Calculated properties

Calculations on TiZrSe4 (space group Cmmm) with HSE03 yield a calculated band gap of 0.2 eV.
With DFT-PBEsol, we obtain for ZnTe (space group Cmcm) an energy of formation of -0.1 eV per atom. Measurements on ZnTe (zincblende, F-43m) find a formation enthalpy of -120.5 kJ/mol, or -0.6244 eV/atom (298 K).
With DFT-PBEsol, we obtain for Ba2LaSbO6 (space group C2/m) a shortest distance from La to its first shell of neighbours of 2.342 Å and a longest distance from La to its first shell of neighbours of 2.347 Å.
Calculations on VInTe4 (space group P2/m) (+2.25% biaxial (001) strain at constant perpendicular cell length) with PBE+D3(BJ) yield a net moment of 0.2 μB per atom.
With PET-OMat-S (machine-learned potential), we obtain for TiSiGe (space group C2/m) ((001)-plane biaxial strain: +2.4%) a volume of 16 Å³ per atom.
Calculations on ReMnS4 (space group P-1) (-2.25% [001] uniaxial strain) with DFT (LDA) yield a calculated band gap of 0.6 eV.
With DFT-PBE, we obtain for Pt3PO4F3 (space group R3) a mean electron mass of 0.85 electron masses.
Calculations on WZnO4 (space group P2/c) with GW (G0W0 from PBE) yield a calculated band gap of 4.3 eV.